1. fully passivated Si(100)-2×1 with one OH on each dimer atom along one side of the row and one H on each along the other, band of the Mo-Cl stretch of Cl bonded to Mo (mixed with the skeletal bend at Mo bonded to Cl and three O; one mode per cell) at the reacting site after the step O-H* + MoO2Cl2 → O-MoO2Cl* + HCl, 1.2 nm² per periodic cell: DFT (PBEsol) (remark: not checked against measurements; the product may have lower forms; rough, from few k-points) IR band intensity per simulation cell (sum over both field directions parallel to the surface) 69 km/mol
2. gas-phase dissociation Rh(EtCp)(C2H4)2 → Rh(C2H4)2 + EtCp: PBE0-D3(BJ)//ωB97X-D3(BJ) (remark: not checked against measurements) bond dissociation energy D_0 3.35 eV
3. CuO (P4_2/mmc, #131): optB88-vdW//rev-vdW-DF2 (remark: not checked against measurements; open d shells are described poorly without a U) heat of formation -0.75 eV/atom; vs measured: CuO (monoclinic, C2/c): formation enthalpy -157.3 kJ/mol
4. gaseous BCl3(AsH3), name: (arsine)trichloroboron: CCSD(T)//ωB97X-D3(BJ) (remark: not checked against measurements) vertical IP 10.43 eV, adiabatic electron affinity (optimised anion fragmented but still loosely held together) 1.87 eV, vertical electron detachment energy of the weakly bound anionic fragment complex 5.08 eV
5. otherwise clean Si(001)-2×1 having one As atom as dimer partner of the first atom, reaction Cl* + H* → HCl(g) (recombinative desorption) at neighbouring atoms of two dimers in one row (Si-Cl and Si-H), in-plane supercell area 2.36 nm²: HSE06-D3(BJ)//r2SCAN+rVV10 (remark: r2SCAN+rVV10 missed its lab check on barriers; the saddle may be that of another motion) activation energy 2.98 eV
6. La3TiSb5 (P6_3/mcm, #193), structure optimized with r2SCAN: DFT (PBEsol) (remark: without dispersion, so weakly bound layers or chains may lie too far apart) ρλ along the a axis at constant λ 59.1 ×10⁻¹⁶ Ω m², product of bulk resistivity and electron mean free path for current along c, with constant mean free path 18.7 ×10⁻¹⁶ Ω m², resistivity times electron mean free path (same λ for all states, from the directional mean of the conductivity) 34.3 ×10⁻¹⁶ Ω m²
7. amorphous SiO2 surface bearing 4.1 OH groups per nm², reaction O-H* + O-GaEt2* → (O)2GaEt* + C2H6 (later ligand exchange; following O-H* + GaEt3 → O-GaEt2* + C2H6; the grafted Ga is bonded to one O and one OH of the surface), in-plane supercell area 1.45 nm²: transition-state theory on rev-vdW-DF2//r2SCAN+rVV10 (remark: r2SCAN+rVV10 missed its lab check on barriers; one patch of a glass that a learned potential made) log10(k/s⁻¹) at 100 °C 0.1, log10(k/s⁻¹) at 200 °C 2.7, log10(k/s⁻¹) at 300 °C 4.4, log10(k/s⁻¹) at 400 °C 5.6
8. ring ligand detachment from adsorbed Ti(cyclo[CCHCHCHCHCH]) to form Ti* and cyclo[CCHCHCHCHCH]* on the mixed N–Ti termination of TiN(100): harmonic transition-state theory on RPBE//rev-vdW-DF2 (remark: no saddle was found on the path) log10(k1/s⁻¹), forward step, T = 200 °C -2.7, log10(k1/s⁻¹), forward step, T = 300 °C 0.2, log10(k1/s⁻¹), forward step, T = 400 °C 2.3